NbAu₄(110) surface in I4/m, 4.5 Å film; DFT-HSE06; work function: 4.82 eV